| Formula | System | Functional | Remark | Size of the quadrupole coupling C_Q of ¹⁷O (mean over 23 sites) [MHz] | Size of the quadrupole coupling C_Q of ¹⁷O (lowest of 23 sites) [MHz] | Size of the quadrupole coupling C_Q of ¹⁷O (highest of 23 sites) [MHz] | Scatter (1σ) of the size of the quadrupole coupling C_Q of ¹⁷O (over 23 sites) [MHz] | Size of the quadrupole coupling C_Q of ¹⁷O (mean over the 7 sites where it's bonded to 1 Ga and 2 Zn) [MHz] | Size of the quadrupole coupling C_Q of ¹⁷O (mean over the 6 sites where it's bonded to 1 Ga and 3 Zn) [MHz] |
|---|---|---|---|---|---|---|---|---|---|
| amorphous Ga-Zn mixed oxide with a molar Ga-to-Zn ratio of 1:2 | O atom (of those within 4 Å) whose 1s level changes most at an O vacancy holding one H (charge -1; with two electrons trapped on metals) | DFT-r2SCAN | such values missed their lab check; a learned potential made the glass; some sites may ionize in a larger cell; some sites include a lasting rearrangement of the glass; most sites are probably less stable than at charge +1 | 3.20 | 1.25 | 5.71 | 1.33 | 4.45 | 2.66 |